PBEsol run on MnNi₂Co (space group R3̄m, No. 166) finished: bulk elastic modulus = 251 GPa
SevenNet-l3i5 (machine-learned potential) run on ZnCdMg₂Se₄ (space group R3m, No. 160) finished: formation enthalpy = -0.94 eV/atom